## B₄Mo₃V in No. 6
DFT-LDA results
remark: doubtful: it includes the strain energy of another functional's geometry
energy of mixing from VB and MoB in the Pnma structure: -11.06 meV/atom

## LiMnSb in No. 129, Li_Mn (q = 0), 24-atom cell
PBEsol+DMFT results
largest lasting moment of a d shell in the paramagnet: 4.728 μB
largest instantaneous moment of a d shell: 4.759 μB